Simulation summary

[DFT-r2SCAN] IrAl (Pm-3m), free-standing 1.91 nm thick (110) film, 9 atomic layers, 300 K, current along [001] (remark: not checked against measurements): width-normalised ballistic conductance for a chemical potential shift of -0.2 eV = 13.1 G₀/nm, width-normalised ballistic conductance for a chemical potential shift of -0.1 eV = 12.5 G₀/nm, width-normalised ballistic conductance for a chemical potential shift of +0.1 eV = 11.7 G₀/nm, width-normalised ballistic conductance for a chemical potential shift of +0.2 eV = 10.9 G₀/nm